PET-MAD-S 1.6 (machine-learned potential) run on Ag2SnBiTe4 [Cmmm] finished: atomic volume = 29.3 Å³/atom
r2SCAN run on Ba2Rh2Zn [C2/c] (remark: doubtful) finished: relative total energy (R-3m phase taken as zero) = 24.24 meV/atom
RS-DDH run on Mg2ZrPbO6 [R3], +3% biaxial strain in the (0001) plane finished: calculated bandgap = 4.00 eV
PBEsol run on MoRu3Si2 [P4/mmm] finished: DOS within ~0.2 eV of EF = 0.419 states/eV per atom, isotropic shear modulus μ (Hill approximation) = 138.9 GPa, E_VRH = 359.6 GPa, C11 = 535.9 GPa, C12 = 138.9 GPa, C13 = 203.3 GPa
LDA run on PbGeBr4 [P2/m] finished: electron effective mass m* = 0.32 m_e
HSE06 run on Cs2KRbSe6 [Cm] finished: atomic volume = 36.7 Å³/atom
LDA run on TiAl2 [Cmmm], at 6 GPa finished: DOS within ~0.2 eV of EF = 0.430 states/eV per atom
HSE06 run on MoV7 [P4/mmm], lattice parameters set to Nb7Mo values finished: calculated bandgap = 0.00 eV
vdW-DF2 run on TaIr2 [Cmmm], -1.5% uniaxial strain along [100] finished: DOS within ~0.2 eV of EF = 0.520 states/eV per atom
r2SCAN+D3(BJ) run on Pt4S10Sn [C2/m], at 4.5 GPa finished: calculated bandgap = 0.36 eV
HSE06 run on Bi2CaSn2 [P63/mmc] finished: formation energy per atom = -0.21 eV/atom
SevenNet-l3i5 (machine-learned potential) run on O6Sr2TaZr [Fm-3m], lattice parameters set to Ba2ZrTaO6 values finished: incompressibility = 140 GPa
PBEsol run on AlAs5B2Ga2 [Cm], (010)-plane biaxial strain: +1%, cell clamped out of plane finished: strain energy per atom = 2.567 meV/atom, avg. in-plane stress (+ = tension) = 2.271 GPa
r2SCAN run on BaIn4IrRh2 [R-3m], +1.5% (11-20) biaxial strain finished: DOS within ~0.2 eV of EF = 0.526 states/eV per atom, strain energy per atom = 4.175 meV/atom, avg. in-plane stress (+ = tension) = 1.890 GPa
PET-MAD-S 1.6 (machine-learned potential) run on Ta5Zn3 [I4/mcm] finished: formation energy per atom = 0.00 eV/atom
AM05+U run on orthorhombic perovskite strontium molybdate(IV) [Imma] (remark: doubtful) finished: DOS within ~0.2 eV of EF = 0.394 states/eV per atom
PET-MAD-S 1.6 (machine-learned potential) run on Cu3Sc3SiSe8 [P-4] finished: isotropic shear modulus μ (Hill approximation) = 9.35 GPa, E_VRH = 26.35 GPa, C11 = 60.86 GPa, C12 = 36.92 GPa, C13 = 46.49 GPa, C33 = 58.16 GPa
HISS run on Ta2CrOs [P4/mmm] (remark: without LO-TO splitting) finished: maximum zone-center phonon frequency (no LO-TO splitting) = 321 cm⁻¹
PET-OMAD-S (machine-learned potential) run on Ir2La3Rh2Zr [P4mm] finished: incompressibility = 111 GPa
HSE06 run on AlAuSe4Si [I-4] finished: incompressibility = 40 GPa
MACE-MPA-0 (machine-learned potential) run on Co2CuIr2PtSi6 [Pm] (remark: without LO-TO splitting) finished: maximum zone-center phonon frequency (no LO-TO splitting) = 454 cm⁻¹
r2SCANh run on C10H22MgN4O16P4 [P-1], at 8 GPa finished: calculated bandgap = 5.29 eV
PBEsol+DMFT run on CuLu2O4 [I4/mmm], lattice parameters set to Gd2CuO4 values finished: largest screened d-shell local moment in the paramagnetic phase = 0.251 μB, largest equal-time local magnetic moment of any d shell = 0.804 μB, ratio of the quasiparticle effective mass to the band mass = 2.173
LDA run on Mg3O4Zn [Cmmm] (remark: doubtful: it includes the strain energy of another functional's geometry) finished: formation energy per atom = -2.75 eV/atom